First-principles data

At the DFT-r2SCAN level, an O atom (bonded to 1 In and 3 Zn; 3.92 Å from the defect) at interstitial H (charge -1; as a hydroxyl; nearest metals Zn at 2.4 Å, In at 2.5 Å, Zn at 2.6 Å, Zn at 3.0 Å and In at 3.0 Å) in amorphous In-Ga-Zn oxide (In:Ga:Zn = 2:1:2) (remark: not checked against measurements; a learned potential made the glass; it may ionize in a larger cell; metals trap two of the electrons, and in HSE06 such forms are almost never as stable as charge +1; includes a lasting rearrangement of the glass; without the cell's charged background, about 0.2 eV higher per unit of positive charge; with the core hole its sign may differ) shows an O 1s binding energy shift in the initial-state approximation, relative to the O mean in the pristine film of 0.42 eV and an initial-state O 1s core-level binding energy shift relative to the same atom in the defect-free structure of 0.00 eV.
At the r²SCAN+rVV10 level, wurtzite-type AlN with boron substituted on 12.5% and gadolinium on 12.5% of the cation sites (stress-free, one quasi-random Al36B6Gd6N48 cell, lowest unconstrained path found for polarization reversal in 48 formula units) (remark: not checked against measurements) shows a polarization reversal barrier of 38.3 meV per formula unit.